Relaxed structures from a DFT study of the reaction S-S + NH3 → S-NH2 + H-S of one molecule with one S-S bond in amorphous GeS2

They can include metastable forms, forms that only their symmetry keeps from distorting, and reference structures, such as a clean host or a free molecule. Many lattices were held, and may come from another functional. Learned potentials proposed many of the starting structures, and made any amorphous part.

A cell of the film with the gas or its products, at a minimum along the reaction's path (34 Ge, 3 H, 1 N and 68 S atoms), relaxed in r2SCAN+rVV10:
106
Lattice="13.929 0.1517 0.3745 0.147 13.489 0.2666 0.3714 0.2651 14.7419" pbc="T T T"
S 8.191 0.428 0.32
Ge 8.726 6.29 0.483
Ge 6.249 1.295 0.694
S 3.079 2.883 0.947
S 1.314 10.911 0.905
S 11.985 2.188 0.969
S 9.999 7.821 1.511
S 4.669 5.876 1.677
Ge 2.634 6.784 1.748
S 13.127 8.463 2.118
S 8.287 5.02 2.282
S 1.105 0.838 2.377
S 1.242 5.274 2.616
Ge 0.878 9.511 2.572
Ge 12.82 1.114 2.735
S 11.836 5.077 2.848
S 11.806 12.698 2.816
S 5.959 1.816 2.855
Ge 9.959 6.249 3.101
S 2.771 8.484 3.185
Ge 13.34 6.614 3.332
S 7.266 8.78 3.358
S 5.002 11.665 4.136
S 10.685 9.803 4.208
S 8.266 12.411 4.173
Ge 1.64 1.809 4.309
S 3.28 3.288 4.299
Ge 6.303 13.478 4.333
S 6.02 7.535 4.412
Ge 6.963 10.647 4.542
S 0.39 10.662 4.455
Ge 12.19 11.392 4.583
S 12.217 1.85 4.791
S 9.61 6.73 5.254
S 13.742 3.096 5.366
S 13.3 7.242 5.471
S 2.608 13.421 5.453
Ge 11.287 8.165 5.583
S 6.001 0.957 6.109
S 5.508 4.699 6.22
Ge 3.427 3.928 6.425
S 11.463 12.366 6.484
Ge 6.253 8.101 6.598
S 7.298 10.049 6.676
Ge 3.93 0.541 6.769
S 1.931 5.546 6.798
H 13.156 0.312 6.883
H 1.026 13.469 6.955
S 4.12 8.61 7.11
N 13.945 0.47 7.532
H 14.05 1.483 7.671
S 11.224 8.614 7.756
S 3.075 2.274 7.911
S 9.448 3.782 7.918
S 4.151 12.046 8.043
S 7.43 6.888 8.086
Ge 3.068 6.965 8.131
Ge 11.546 10.785 8.072
Ge 6.045 5.162 8.331
S 13.613 10.922 9.022
S 8.152 0.372 9.262
S 12.607 4.422 9.305
S 1.428 8.01 9.256
S 11.687 0.766 9.449
Ge 8.374 2.558 9.465
S 4.295 5.778 9.54
Ge 13.654 13.057 9.495
S 6.309 3.371 9.629
S 9.984 10.965 9.6
Ge 10.446 4.54 9.773
Ge 3.018 11.899 9.958
S 1.648 4.559 10.388
S 9.768 6.573 10.37
S 1.425 13.451 10.417
Ge 2.495 9.533 10.521
Ge 10.137 13.003 10.54
S 4.487 8.71 10.947
S 9.635 3.039 11.226
Ge 13.443 4.636 11.374
S 7.441 10.073 11.615
S 4.491 12.407 11.585
S 3.737 2.265 12.066
Ge 5.297 10.39 12.149
S 13.016 6.664 12.193
S 12.791 2.692 12.303
Ge 2.655 4.195 12.33
Ge 10.793 6.787 12.349
S 1.303 10.05 12.367
S 10.367 12.893 12.678
S 4.274 5.619 12.877
S 10.573 8.924 12.924
Ge 8.429 9.353 13.511
Ge 8.089 12.808 13.471
S 10.223 5.234 13.844
S 1.068 4.426 13.903
S 1.344 0.635 13.955
Ge 3.407 1.546 14.132
Ge 13.985 2.613 14.183
S 7.383 7.473 14.156
Ge 2.594 9.732 14.175
S 4.804 10.113 14.303
S 6.774 3.568 14.403
S 2.134 7.599 14.523
Ge 4.853 4.601 14.79
S 8.432 10.952 14.97
S 5.138 13.612 14.993

A cell of the film with the gas or its products, at a minimum along the reaction's path (34 Ge, 3 H, 1 N and 68 S atoms), relaxed in r2SCAN+rVV10:
106
Lattice="13.929 0.1517 0.3745 0.147 13.489 0.2666 0.3714 0.2651 14.7419" pbc="T T T"
S 8.23 0.421 0.336
Ge 8.761 6.278 0.441
Ge 6.274 1.267 0.702
S 11.894 2.157 0.82
S 1.411 10.894 0.892
S 3.079 2.835 1.007
S 10.044 7.803 1.459
S 4.733 5.826 1.698
Ge 2.715 6.773 1.767
S 13.199 8.456 2.053
S 8.365 4.989 2.238
S 1.328 5.254 2.61
Ge 0.922 9.509 2.551
S 11.786 12.597 2.636
S 0.768 0.936 2.701
Ge 12.483 1.149 2.715
S 11.941 5.086 2.684
S 5.928 1.8 2.851
Ge 10.048 6.219 3.038
S 2.808 8.48 3.202
Ge 13.428 6.607 3.256
S 7.237 8.739 3.291
S 10.706 9.739 4.104
S 4.948 11.633 4.097
S 8.218 12.358 4.078
S 11.343 2.255 4.28
S 6.008 7.474 4.344
Ge 6.263 13.433 4.28
S 0.361 10.671 4.403
S 2.829 3.006 4.523
Ge 6.915 10.603 4.474
Ge 12.158 11.379 4.453
Ge 1.269 1.436 4.804
H 10.943 1.11 4.872
S 9.724 6.685 5.201
S 13.379 7.217 5.393
Ge 11.38 8.166 5.507
S 2.431 13.135 5.907
S 5.985 0.92 6.045
S 5.396 4.629 6.13
S 11.352 12.41 6.283
S 13.414 1.956 6.525
Ge 3.356 3.819 6.514
Ge 6.24 8.041 6.526
S 7.281 9.991 6.603
Ge 3.99 0.424 6.858
S 1.89 5.452 6.918
S 4.114 8.536 7.076
N 0.272 1.34 7.691
H 1.31 1.429 7.663
S 11.449 8.727 7.659
S 9.553 3.711 7.856
S 7.458 6.777 7.936
Ge 11.708 10.929 7.903
S 3.33 2.206 8.091
Ge 6.049 5.082 8.222
Ge 3.083 6.911 8.157
S 4.534 12.091 8.302
S 13.893 11.278 8.503
H 13.902 2.24 8.72
S 8.229 0.311 9.24
S 11.714 0.791 9.348
S 12.699 4.432 9.289
S 1.46 8.016 9.256
Ge 8.454 2.504 9.402
Ge 13.8 13.296 9.354
S 6.384 3.311 9.538
S 4.377 5.74 9.527
S 10.303 10.945 9.599
Ge 10.516 4.5 9.716
Ge 3.092 11.861 10.004
S 9.853 6.548 10.268
S 1.717 4.555 10.414
Ge 2.553 9.502 10.532
Ge 10.244 12.988 10.513
S 1.48 13.39 10.489
S 4.556 8.684 10.934
S 9.693 3.016 11.175
Ge 13.508 4.609 11.38
S 7.494 10.091 11.598
S 4.427 12.34 11.753
S 3.678 2.17 12.118
S 12.923 2.608 12.221
S 13.042 6.619 12.212
Ge 5.352 10.348 12.174
Ge 10.812 6.759 12.285
Ge 2.668 4.134 12.373
S 1.367 9.984 12.385
S 10.448 12.902 12.656
S 4.294 5.541 12.904
S 10.611 8.895 12.861
Ge 8.483 9.351 13.486
Ge 8.161 12.816 13.457
S 10.19 5.209 13.758
S 1.063 4.38 13.924
S 7.412 7.489 14.147
S 1.339 0.597 14.178
Ge 3.414 1.488 14.212
Ge 14.003 2.554 14.18
Ge 2.679 9.692 14.183
S 4.898 10.018 14.326
S 6.773 3.522 14.392
S 2.224 7.563 14.536
Ge 4.859 4.54 14.831
S 8.527 10.953 14.943
S 5.176 13.563 15.015

A cell of the film after the reaction (34 Ge, 3 H, 1 N and 68 S atoms), relaxed in r2SCAN+rVV10:
106
Lattice="13.929 0.1517 0.3745 0.147 13.489 0.2666 0.3714 0.2651 14.7419" pbc="T T T"
Ge 4.471 4.283 0.218
S 8.231 0.448 0.427
S 4.807 13.363 0.434
Ge 8.728 6.367 0.509
Ge 6.288 1.315 0.842
S 11.696 2.044 0.786
S 3.097 2.849 1.19
S 1.692 11.056 1.197
S 10.032 7.878 1.543
Ge 2.785 6.892 1.74
S 4.761 5.875 1.775
S 13.26 8.624 2.062
S 1.258 5.358 2.235
S 8.324 5.075 2.307
S 0.379 1.816 2.674
S 11.928 5.141 2.682
Ge 1.021 9.546 2.672
S 11.981 12.519 2.72
Ge 12.22 1.208 2.795
S 6.047 1.839 3.022
Ge 10.037 6.264 3.088
Ge 13.427 6.697 3.174
S 2.82 8.411 3.361
S 7.345 8.752 3.526
S 10.764 9.736 4.25
S 5.116 11.66 4.176
S 10.757 1.861 4.315
S 8.375 12.389 4.34
H 11.301 3.094 4.406
Ge 6.413 13.471 4.446
S 5.961 7.61 4.521
S 0.448 10.629 4.567
Ge 12.257 11.343 4.581
S 2.703 0.174 4.727
Ge 1.269 1.85 4.703
S 2.342 3.768 4.666
Ge 7.049 10.633 4.693
S 9.779 6.64 5.275
S 13.454 7.182 5.354
Ge 11.445 8.1 5.581
S 6.042 0.835 6.266
S 5.242 4.705 6.28
S 11.566 12.369 6.463
Ge 3.886 0.541 6.631
Ge 3.183 3.977 6.702
Ge 6.216 8.088 6.722
S 13.793 1.841 6.844
S 7.285 10.028 6.841
H 13.671 13.053 6.992
H 1.342 13.243 7.004
N 0.358 13.512 7.19
S 1.806 5.608 7.343
S 4.087 8.555 7.282
S 3.538 11.997 7.724
S 11.451 8.584 7.751
S 9.52 3.813 7.914
S 3.09 2.136 7.989
S 7.454 6.743 8.026
Ge 11.69 10.776 8.061
Ge 5.997 5.089 8.347
Ge 3.114 6.992 8.508
S 13.729 10.923 9.054
S 8.304 0.358 9.164
S 11.818 0.779 9.312
S 12.648 4.436 9.349
Ge 8.443 2.547 9.419
S 6.328 3.228 9.531
Ge 13.793 13.081 9.453
S 10.13 10.961 9.591
S 1.509 8.045 9.671
Ge 10.485 4.561 9.792
S 4.459 5.787 9.787
Ge 3.101 11.954 9.906
S 9.822 6.602 10.377
S 1.491 13.49 10.438
S 1.708 4.496 10.522
Ge 10.274 13.027 10.485
Ge 2.595 9.678 10.738
S 4.562 8.795 11.148
S 9.649 3.047 11.215
S 4.843 12.532 11.198
Ge 13.477 4.553 11.421
S 7.619 10.161 11.584
Ge 5.491 10.564 12.093
S 3.669 2.148 12.277
S 12.87 2.558 12.263
S 13.043 6.556 12.311
Ge 10.824 6.777 12.37
Ge 2.593 4.074 12.503
S 1.512 10.44 12.562
S 10.463 13.001 12.634
S 10.67 8.92 12.943
S 4.17 5.53 13.071
Ge 8.537 9.421 13.508
Ge 8.185 12.894 13.501
S 10.141 5.263 13.854
S 0.987 4.298 14.043
S 7.399 7.612 14.211
S 1.3 0.592 14.315
Ge 13.896 2.497 14.251
Ge 2.856 10.009 14.3
S 5.043 10.484 14.274
Ge 3.369 1.51 14.379
S 6.77 3.562 14.519
S 2.443 7.863 14.503
S 8.597 11.036 14.952

A cell of the film after the reaction (34 Ge, 3 H, 1 N and 68 S atoms), relaxed in r2SCAN+rVV10:
106
Lattice="13.929 0.1517 0.3745 0.147 13.489 0.2666 0.3714 0.2651 14.7419" pbc="T T T"
S 8.25 0.343 0.347
Ge 8.721 6.294 0.389
Ge 6.321 1.236 0.76
S 1.319 10.792 0.919
S 12.011 2.092 0.96
S 3.113 2.789 1.005
S 10.081 7.77 1.38
H 6.185 10.053 1.606
S 4.704 5.796 1.673
Ge 2.646 6.644 1.756
S 13.151 8.333 2.141
S 8.265 5.061 2.215
N 6.455 9.237 2.151
S 1.065 0.759 2.619
H 5.676 8.804 2.649
Ge 0.896 9.392 2.585
S 1.278 5.138 2.673
Ge 12.794 1.04 2.772
S 11.831 4.99 2.803
S 11.873 12.579 2.781
S 6.036 1.869 2.893
Ge 9.994 6.231 3.002
S 7.833 9.445 3.055
S 2.793 8.364 3.167
Ge 13.366 6.479 3.345
S 5.209 11.713 4.074
S 10.74 9.781 4.236
H 6.971 7.056 4.322
S 3.103 2.982 4.532
S 0.45 10.527 4.463
Ge 6.323 13.593 4.488
Ge 12.279 11.345 4.579
Ge 1.355 1.624 4.66
S 11.986 1.777 4.748
S 5.694 7.332 4.66
Ge 7.219 10.843 4.683
S 8.371 12.772 4.769
S 9.601 6.721 5.153
S 13.456 3.006 5.471
S 13.288 7.103 5.486
Ge 11.312 8.102 5.561
S 2.054 13.289 6.089
S 5.718 0.998 6.221
S 5.542 4.404 6.322
S 11.738 12.377 6.497
Ge 3.424 3.787 6.591
S 2.018 5.528 6.745
Ge 6.147 8.15 6.661
S 7.324 10.027 6.787
Ge 3.69 0.49 6.966
S 4.052 8.7 7.263
S 11.253 8.563 7.735
S 9.512 3.808 7.812
S 7.384 6.879 8.042
Ge 11.575 10.74 7.996
Ge 3.064 6.928 8.146
S 3.059 2.269 8.188
S 4.364 12.072 8.233
Ge 6.053 5.12 8.345
S 8.254 0.426 9.009
S 13.629 10.776 9.1
S 11.902 0.734 9.221
S 12.729 4.386 9.259
S 1.398 7.878 9.322
Ge 8.445 2.6 9.375
S 4.297 5.737 9.545
S 10.013 10.998 9.512
Ge 10.563 4.511 9.66
Ge 13.652 12.825 9.709
S 6.463 3.489 9.811
Ge 3.05 11.748 9.984
S 9.833 6.514 10.275
Ge 10.195 13.078 10.334
S 1.489 13.409 10.307
S 1.696 4.498 10.427
Ge 2.464 9.401 10.569
S 4.468 8.603 10.99
S 9.824 2.946 11.083
Ge 13.484 4.523 11.366
S 7.403 10.079 11.513
S 4.363 12.281 11.73
S 3.731 2.143 12.111
S 13.031 6.53 12.229
Ge 5.282 10.293 12.172
S 12.879 2.554 12.28
Ge 10.809 6.705 12.273
Ge 2.681 4.091 12.368
S 1.275 9.932 12.405
S 10.459 13.057 12.47
S 10.63 8.861 12.786
S 4.306 5.505 12.904
Ge 8.174 12.901 13.343
Ge 8.501 9.357 13.35
S 10.139 5.175 13.751
S 1.09 4.322 13.932
S 7.419 7.507 14.022
S 1.386 0.535 14.093
Ge 3.45 1.448 14.202
Ge 14.025 2.502 14.201
Ge 2.582 9.602 14.202
S 4.8 9.953 14.319
S 6.805 3.472 14.399
S 2.128 7.465 14.536
S 8.647 11.026 14.729
Ge 4.887 4.488 14.816
S 5.213 13.538 15.056

A cell of the film after the reaction (34 Ge, 3 H, 1 N and 68 S atoms), relaxed in r2SCAN+rVV10:
106
Lattice="13.7177 0.3392 -0.3942 0.3244 13.7285 0.0822 -0.3886 0.0841 14.7193" pbc="T T T"
S 12.741 9.935 0.05
Ge 4.293 10.075 -0.047
S 9.968 8.001 0.066
S 12.991 2.454 0.234
S 2.16 10.6 0.294
Ge 4.863 7.319 0.456
S 2.812 6.402 0.654
S 6.785 6.252 0.786
S 10.211 4.397 0.96
Ge 8.639 13.083 1.076
Ge 8.547 2.978 1.287
S 12.867 6.486 1.271
Ge 11.799 8.454 1.339
S 9.469 11.107 1.409
S 2.475 0.261 1.456
S 9.853 0.978 1.526
S 4.394 3.289 1.508
S 5.13 9.098 1.79
S 6.715 13.795 1.959
S 13.201 12.911 2.174
Ge 0.414 0.932 2.341
Ge 3.261 5.014 2.321
S 11.045 3.875 2.75
S 7.503 3.58 3.15
S 1.458 4.179 3.369
S 9.153 6.791 3.355
S 11.683 9.221 3.435
H 3.404 10.287 3.367
Ge 11.609 13.729 3.37
Ge 0.212 6.008 3.622
S 4.718 5.952 3.705
Ge 9.291 4.667 3.958
S 1.42 7.83 3.984
Ge 6.765 13.852 4.189
S 4.628 1.377 4.355
N 3.179 10.372 4.357
S 10.49 12.1 4.384
H 2.176 10.403 4.521
S 11.91 1.692 4.611
Ge 10.919 7.453 4.551
Ge 3.356 7.254 4.942
S 6.239 11.808 4.866
S 12.578 6.006 4.988
S 8.103 1.097 5.249
S 4.037 9.365 5.371
S 9.51 4.439 6.16
Ge 9.572 13.101 6.154
S 6.655 7.015 6.319
S 0.318 12.114 6.31
Ge 12.502 0.492 6.405
Ge 4.734 1.861 6.514
S 10.071 8.107 6.512
S 6.135 3.612 6.729
S 2.582 2.337 6.786
S 3.143 6.127 6.893
Ge 8.7 6.388 6.971
Ge 6.432 12.104 7.072
Ge 5.25 5.561 7.345
S 8.571 11.646 7.482
S 11.01 13.798 7.661
S 5.615 0.364 7.927
S 13.414 1.805 7.941
H 6.182 9.614 7.893
S 5.403 10.619 8.344
S 1.583 9.42 8.435
Ge 1.027 11.572 8.362
Ge 1.891 1.119 8.511
S 2.854 12.742 8.842
S 13.394 4.948 9.059
S 10.305 3.175 9.196
S 8.922 6.342 9.188
S 12.085 8.393 9.437
S 5.236 5.874 9.563
S 13.17 11.923 9.567
Ge 0.076 9.456 10.099
S 2.662 2.327 10.181
Ge 7.265 5.213 10.229
S 7.06 2.989 10.41
Ge 12.003 3.877 10.441
Ge 13.027 6.644 10.451
S 9.322 13.719 10.56
Ge 9.122 2.204 10.799
S 12.889 1.992 11.238
S 1.309 6.981 11.623
S 11.64 5.58 11.857
S 0.91 8.946 12.101
Ge 2.238 1.523 12.234
S 7.791 6.102 12.231
S 9.516 10.648 12.293
Ge 9.712 12.859 12.582
S 1.581 13.281 12.605
S 9.821 2.792 12.826
S 4.438 5.012 12.774
Ge 11.205 8.952 13.038
S 4.262 1.478 13.198
Ge 11.742 1.674 13.155
S 4.286 8.488 13.241
S 1.448 3.314 13.339
S 11.707 13.192 13.456
S 7.831 13.483 13.639
Ge 6.435 5.08 13.675
Ge 3.536 3.398 14.054
S 4.696 12.12 14.117
S 6.864 2.931 14.218
Ge 8.113 10.027 14.317
Ge 2.556 12.733 14.56

A cell of the film with the gas or its products, at a minimum along the reaction's path (34 Ge, 3 H, 1 N and 68 S atoms), relaxed in r2SCAN+rVV10:
106
Lattice="13.7177 0.3392 -0.3942 0.3244 13.7285 0.0822 -0.3886 0.0841 14.7193" pbc="T T T"
S 13.089 2.693 0.113
H 0.626 6.349 0.096
S 10.079 8.259 0.228
S 12.805 10.24 0.258
Ge 5.088 7.522 0.428
S 3.028 6.645 0.656
S 6.95 6.381 0.756
S 10.309 4.635 0.915
Ge 8.696 13.341 0.912
Ge 8.65 3.193 1.222
S 2.465 0.333 1.287
S 9.398 11.335 1.345
S 9.954 1.218 1.365
S 4.376 3.41 1.417
S 6.513 0.561 1.611
S 12.793 6.822 1.639
Ge 11.829 8.828 1.593
S 5.274 9.309 1.733
S 13.219 13.202 2.141
Ge 0.484 1.158 2.231
Ge 3.395 5.215 2.29
S 11.176 4.03 2.672
S 7.635 3.772 3.106
S 1.56 4.463 3.349
Ge 11.585 14.018 3.284
S 9.336 6.952 3.435
S 4.904 6.087 3.692
S 11.731 9.495 3.716
Ge 6.448 0.38 3.821
Ge 0.408 6.325 3.807
Ge 9.453 4.802 3.93
S 4.574 1.518 4.132
S 1.707 8.112 4.078
S 10.414 12.341 4.132
S 6.316 11.957 4.153
S 11.793 1.914 4.642
Ge 11.07 7.605 4.694
Ge 3.639 7.429 4.983
S 4.445 9.567 5.006
S 8.047 1.225 5.142
S 12.801 6.25 5.175
S 0.179 12.297 5.99
Ge 9.443 13.142 5.968
S 9.674 4.45 6.111
Ge 12.38 0.561 6.334
Ge 4.639 1.807 6.323
S 6.803 6.912 6.27
Ge 6.261 11.92 6.365
S 2.491 2.283 6.608
S 10.149 8.137 6.646
S 6.1 3.493 6.728
S 3.327 6.346 6.904
S 4.917 10.182 6.944
Ge 8.834 6.358 6.975
S 8.358 11.506 7.029
Ge 5.376 5.527 7.324
S 1.314 9.373 7.516
S 10.9 13.645 7.543
S 5.87 13.825 7.56
Ge 0.981 11.525 7.92
S 13.391 1.68 7.971
Ge 1.882 0.984 8.318
S 2.878 12.605 8.375
S 10.454 3.118 9.002
S 9.052 6.29 9.177
S 13.456 11.676 9.364
S -0.059 4.661 9.495
S 5.347 5.853 9.532
S 12.217 8.375 9.475
Ge 0.36 9.176 9.545
S 2.895 2.132 9.922
Ge 7.375 5.214 10.201
S 7.197 2.989 10.347
Ge 12.12 3.89 10.258
S 9.556 13.736 10.463
Ge 13.131 6.641 10.559
S 2.011 8.116 10.565
Ge 9.277 2.226 10.663
S 12.983 2.038 11.16
S 11.481 5.548 11.6
Ge 2.49 1.496 12.028
S 7.868 6.211 12.164
S 1.063 7.168 12.18
S 9.708 10.749 12.31
S 1.784 13.29 12.371
Ge 9.877 12.967 12.526
S 9.893 2.868 12.698
S 4.507 5.18 12.735
S 4.465 1.603 13.08
Ge 11.84 1.825 13.076
S 1.601 3.278 13.055
S 4.519 8.621 13.18
Ge 11.373 9.138 13.243
S 11.827 13.351 13.476
S 7.956 13.645 13.46
Ge 6.513 5.239 13.623
H 12.609 6.105 13.779
Ge 3.625 3.495 13.921
N -0.107 5.882 14.034
H 0.285 4.943 14.118
S 4.79 12.286 14.124
S 6.974 3.114 14.156
Ge 8.184 10.182 14.24
Ge 2.588 12.783 14.406
Ge 4.032 10.293 14.58
S 1.854 10.692 14.718

A cell of the film with the gas or its products, at a minimum along the reaction's path (34 Ge, 3 H, 1 N and 68 S atoms), relaxed in r2SCAN+rVV10:
106
Lattice="13.7177 0.3392 -0.3942 0.3244 13.7285 0.0822 -0.3886 0.0841 14.7193" pbc="T T T"
S 12.653 9.879 -0.261
Ge 4.369 10.127 -0.015
S 13.079 2.471 0.156
S 2.196 10.545 0.152
S 9.832 8.126 0.278
Ge 5.049 7.425 0.516
S 2.987 6.534 0.734
S 6.91 6.285 0.826
S 10.333 4.528 0.918
Ge 8.638 13.289 0.961
Ge 8.656 3.118 1.26
S 13.018 6.651 1.295
Ge 11.827 8.564 1.292
S 9.928 1.109 1.423
S 9.381 11.288 1.371
S 2.456 0.211 1.505
S 4.455 3.36 1.475
S 6.459 0.501 1.685
S 5.22 9.2 1.842
S 13.144 12.984 2.162
Ge 0.395 0.971 2.327
Ge 3.426 5.115 2.365
S 11.203 3.981 2.685
S 7.669 3.704 3.16
Ge 11.53 13.82 3.321
S 1.6 4.344 3.398
S 9.319 6.894 3.409
S 11.847 9.362 3.39
Ge 0.414 6.216 3.639
S 4.912 6.068 3.744
Ge 6.394 0.323 3.896
Ge 9.488 4.754 3.96
S 1.653 8.022 4.095
S 4.557 1.515 4.235
S 6.206 11.913 4.242
S 10.379 12.16 4.246
S 11.738 1.768 4.616
Ge 11.102 7.592 4.558
S 12.774 6.164 4.978
Ge 3.602 7.396 5.022
S 8.034 1.135 5.182
S 4.1 9.636 5.208
S 0.14 12.207 6.044
Ge 9.41 13.057 6.038
S 9.735 4.447 6.15
S 6.893 6.908 6.285
Ge 12.34 0.494 6.355
Ge 4.656 1.802 6.43
Ge 6.216 11.876 6.452
S 10.305 8.141 6.579
S 2.524 2.312 6.757
S 6.148 3.481 6.804
S 3.378 6.311 6.957
Ge 8.944 6.39 6.996
S 4.876 10.131 7.059
S 8.308 11.439 7.112
Ge 5.451 5.54 7.359
S 10.854 13.648 7.595
S 5.851 13.792 7.652
S 1.182 9.306 7.785
S 13.338 1.722 7.915
Ge 0.913 11.497 8.002
Ge 1.819 0.974 8.407
S 2.811 12.587 8.451
S 10.447 3.178 9.138
S 9.15 6.36 9.216
S 13.317 11.851 9.422
S -0.141 4.662 9.514
S 5.443 5.946 9.558
Ge 0.278 9.386 9.846
S 12.29 8.428 9.984
S 2.736 2.115 10.077
Ge 7.456 5.274 10.237
S 7.2 3.057 10.405
Ge 12.164 3.893 10.377
S 9.414 13.742 10.492
S 1.916 6.907 10.582
Ge 9.252 2.227 10.737
Ge 13.462 6.654 10.779
S 12.972 1.952 11.172
S 1.958 8.857 11.225
S 11.841 5.455 11.914
Ge 2.302 1.526 12.197
S 7.921 6.207 12.241
S 9.31 10.714 12.28
Ge 9.723 12.915 12.536
S 1.648 13.291 12.615
S 9.91 2.791 12.778
S 4.532 5.12 12.759
Ge 10.773 8.873 12.96
Ge 11.826 1.669 13.083
S 4.331 1.55 13.169
N 0.277 7.003 13.169
H 1.228 7.377 13.16
H 13.408 8.062 13.218
S 1.535 3.374 13.251
S 4.489 8.553 13.284
S 11.721 13.19 13.424
S 7.853 13.648 13.527
Ge 6.535 5.19 13.659
H 0.256 6.179 13.774
Ge 3.617 3.485 13.999
S 6.977 3.06 14.186
S 4.744 12.195 14.219
Ge 7.989 10.128 14.382
Ge 2.563 12.728 14.578

A cell of the film with the gas or its products, at a minimum along the reaction's path (34 Ge, 3 H, 1 N and 68 S atoms), relaxed in r2SCAN+rVV10:
106
Lattice="13.7177 0.3392 -0.3942 0.3244 13.7285 0.0822 -0.3886 0.0841 14.7193" pbc="T T T"
S 12.693 10.043 0.042
Ge 4.368 10.063 0.047
S 13.035 2.467 0.168
S 9.999 8.024 0.202
S 2.212 10.52 0.338
Ge 5.031 7.349 0.529
S 6.922 6.237 0.797
S 2.982 6.438 0.757
S 10.274 4.473 0.887
Ge 8.62 13.168 0.928
Ge 8.625 3.032 1.232
S 13.053 6.622 1.304
S 9.9 1.026 1.376
Ge 11.869 8.542 1.387
S 9.355 11.17 1.35
S 2.467 0.245 1.465
S 4.479 3.284 1.486
S 6.44 0.391 1.648
S 5.247 9.111 1.872
S 13.174 12.976 2.132
Ge 0.402 0.968 2.319
Ge 3.43 5.026 2.384
S 11.166 3.929 2.644
S 7.634 3.618 3.13
Ge 11.534 13.796 3.266
S 1.607 4.254 3.422
S 9.291 6.82 3.415
S 11.815 9.268 3.503
Ge 0.415 6.125 3.655
S 4.913 5.983 3.763
Ge 6.365 0.22 3.859
Ge 9.447 4.672 3.931
S 1.641 7.934 4.129
S 4.527 1.407 4.22
S 6.183 11.812 4.224
S 10.401 12.122 4.188
S 11.731 1.752 4.561
Ge 11.074 7.467 4.594
S 12.752 6.03 4.973
Ge 3.595 7.309 5.033
S 7.997 1.053 5.138
S 4.082 9.551 5.238
S 0.175 12.225 5.964
Ge 9.407 12.994 5.976
S 9.685 4.337 6.122
Ge 12.333 0.482 6.298
S 6.846 6.816 6.297
Ge 4.646 1.693 6.415
Ge 6.225 11.785 6.434
S 10.275 8.003 6.611
S 2.516 2.217 6.75
S 6.129 3.38 6.781
S 3.342 6.192 6.949
Ge 8.893 6.27 6.99
S 4.874 10.062 7.074
S 8.335 11.361 7.056
Ge 5.414 5.425 7.356
S 10.834 13.65 7.524
S 5.837 13.687 7.643
S 1.23 9.286 7.805
S 13.311 1.69 7.893
Ge 0.845 11.465 7.933
Ge 1.788 0.918 8.418
S 2.723 12.52 8.539
S 10.419 3.092 9.122
S 13.53 4.931 9.101
S 9.088 6.245 9.207
S 13.076 11.789 9.209
S 5.388 5.813 9.555
S 12.326 8.406 9.828
Ge 0.303 9.442 9.865
S 2.706 2.05 10.091
Ge 7.405 5.159 10.238
S 7.169 2.939 10.39
Ge 12.084 3.827 10.402
S 9.448 13.651 10.469
Ge 13.226 6.518 10.642
Ge 9.226 2.131 10.725
S 12.964 1.935 11.198
H 1.848 10.997 11.238
S 1.924 9.653 11.361
S 11.655 5.475 11.855
Ge 2.305 1.433 12.215
S 7.874 6.112 12.224
S 1.27 6.678 12.28
S 9.518 10.619 12.266
Ge 9.757 12.823 12.515
S 1.601 13.221 12.648
S 9.882 2.736 12.756
S 4.489 5.039 12.776
Ge 11.803 1.635 13.106
Ge 11.197 8.911 13.065
S 4.343 1.47 13.155
S 1.515 3.233 13.289
N 0.351 7.667 13.334
S 4.407 8.497 13.318
H 0.729 8.619 13.349
S 11.739 13.16 13.427
S 7.864 13.531 13.487
Ge 6.498 5.108 13.655
Ge 3.597 3.388 14.017
S 6.942 2.973 14.167
S 4.72 12.12 14.19
H 0.34 7.277 14.279
Ge 8.12 9.979 14.276
Ge 2.559 12.675 14.609
